DFT results

Within r2SCAN on HSE06 geometries, the vacancy-vacancy pair (V<sub>Al</sub>–V<sub>O</sub>) in theta-Al<sub>2</sub>O<sub>3</sub> (charge 0, spin 1/2, on the Al site with 4 O at a mean 1.77 Å and the O site with 3 Al at a mean 1.83 Å, about Cs symmetry, nucleus: Al with 6 O at 1.85 to 2.04 Å, 1.89 Å from the atom with the most spin, mean of 2 alike) is found to have a ²⁷Al quadrupolar coupling constant of 3.19 MHz and a spin density integrated over the atom's Voronoi cell of -0.006 electrons.

Within r2SCAN+rVV10, Sr and Sn co-doped wurtzite GaN (25% and 25% of cation sites, respectively) (stress-free, one quasi-random Ga24Sr12Sn12N48 cell, uniform polarization reversal through the layered hexagonal structure) (remark: an electronic state is unsure) is found to have a cell volume per cation at the saddle point of 28.43 Å³ and a c/a ratio at the transition state of 1.305.

Ca and Ti co-doped wurtzite AlN (4.17% and 4.17% of cation sites, respectively) (stress-free, one quasi-random Al44Ca2Ti2N48 cell) was studied in r2SCAN+rVV10, where its average Bader charge per Al atom equals 2.50 e, its average Bader charge per Ca atom equals 1.42 e, its average Bader charge per Ti atom equals 2.05 e and its average Bader charge per N atom equals -2.43 e.

Within DD-PBE0 on HSE06 geometries, Sc at the Si position (Sc<sub>Si</sub>) in alpha-quartz O<sub>2</sub>Si (charge +1, spin 1, about C1 symmetry, nucleus: Si with 4 O at 1.59 to 1.67 Å, 3.96 Å from the atom with the most spin) (remark: a lower, rearranged state exists; the isotropic part lacks core polarization) is found to have a ²⁹Si a<sub>iso</sub> of 19.9 MHz and a b(²⁹Si) (A∥ = a + 2b) of -0.58 MHz.